Compound  Space group  Case  Theory  Remark  Result  measured
Zn2MgO3  No. 38  Mn-on-Zn substitution (MnZn) (site 3 of 4), 1 of 8 replaced  SOGGA11-X  -  calculated E_gap (HOMO-LUMO) 3.939 eV; M_tot per cell 5 μB; largest atomic spin magnetic moment 4.548 μB  -
MoNa2O4  No. 70  Nb-on-Mo substitution (NbMo), 1 of 4 replaced  DSH  -  calculated width of the largest electronic gap close to E_F 4.512 eV; calculated E_gap (HOMO-LUMO) 2.229 eV; M_tot per cell 1 μB; largest atomic spin magnetic moment 0.317 μB  undoped MoNa2O4 (Fd-3m): optical gap 4.57 eV (absorption edge from [F(R)hv]^2 plot, UV-Vis diffuse reflectance)
HfTaSe2Te2  Cm  sheet, 1 layer  r2SCAN+D3(BJ)  doubtful  work function Φ 4.50 eV  -
Cu3PtAg4  No. 12  -  r²SCAN  -  electronic DOS in a window of about ±0.4 eV centered on the Fermi energy 0.262 states/eV per atom; mixing energy relative to Pt5Cu3 and Ag5Cu3 in the R-3m structure -1.854 meV per atom  -
CuSc3Mg3Ge2 (10-10)  No. 189  12.1 Å thick layer  GGA-PBEsol  -  work function Φ 3.29 eV  -
Fe5Co  P-3m1  -  MACE-MPA-0 (machine-learned potential)  -  volume 11.8 Å³ per atom  -
Mo3Nb2Se10  No. 8  atomically thin sheet, 1 monolayer  r2SCAN+D3(BJ)  -  cleaving energy 0.48 J/m²  -
CoRu3 (0001)  No. 194  8.3 Å thick layer  MS0  -  work function Φ 5.12 eV  -